| Crystal | Symmetry | Case | Functional | Remark | Result |
|---|---|---|---|---|---|
| Pt4S2SbSe5 | Pm | middle pair | vdW-DF | doubtful: it includes the strain energy of another functional's geometry | pair binding energy (negative = bound) 0.016 eV |
| ZnSnO3 | C2/m, no. 12 | - | SevenNet-l3i5 (machine-learned potential) | without LO-TO splitting | ω_max(Γ) 648 cm^-1 |